| Formula | Space group | System | Method | Remark | Result |
|---|---|---|---|---|---|
| Ga4SnSb2S | #121 | - | mBJ | - | computed min. direct gap 0.684 eV |
| CaHfSiO5 | #15 | - | r2SCAN | without LO-TO splitting | top zone-centre optical mode 982 cm-1 |
| Ru3TiAl2 | #164 | - | PET-OMAD-S (machine-learned potential) | - | E_f -0.72 eV atom⁻¹ |
| NbWTiC3 | Amm2 | - | PBEsol | - | bulk modulus B0 292 GPa |
| BaZnSiGe2 | I4mm | - | HSE06 | - | computed E_gap 0.00 eV |
| TaIn3 | #139 | - | PBEsol | - | E_f 0.19 eV atom⁻¹ |
| Hf2Ru | P4/mmm | - | r2SCAN | without LO-TO splitting | top zone-centre optical mode 206 cm-1 |
| MoCuAl | #129 | - | PBEsol | - | bulk modulus B0 170 GPa |
| In4AsP2Te | #65 | - | MS0 | - | V/N 23.4 Å³ per atom |
| PbSnSe2 | #123 | under biaxial strain of +1.6% in the (001) plane | r2SCAN | - | V/N 29.2 Å³ per atom |
| HfZr3Mo6Cr2 | #160 | - | MACE-MPA-0 (machine-learned potential) | - | modulus of rigidity (Hill average) 63.61 GPa; E_Hill 169.6 GPa; highest phonon frequency at q = 0 for the cell used in the calculation 228.8 cm-1; E_mix (ref. Hf2Mo3Cr and Zr2Mo3Cr, both R-3m) 0.567 meV/atom; isotropic Poisson ratio (VRH) 0.333; longitudinal sound velocity vl (polycrystalline) 5.323 km/s |
| Ti2Pd2Zn2InAl | P-4m2 | - | BEEF-vdW | - | near-Fermi-level density of states (DOS, window half-width ≈ 0.2 eV) 0.532 states/eV per atom |
| PdNi3Si4 | #38 | - | PBEsol | without LO-TO splitting | top zone-centre optical mode 431 cm-1 |
| SrAgF4 | #140 | - | r2SCAN | - | V/N 15.4 Å³ per atom |
| Fr2Mn2BrCl5 | Amm2 | - | HSE06 | not the ground state; without LO-TO splitting | top zone-centre optical mode 266 cm-1 |
| Nb4ZnSnC2 | #187 | - | N12 | - | near-Fermi-level density of states (DOS, window half-width ≈ 0.2 eV) 0.494 states/eV per atom |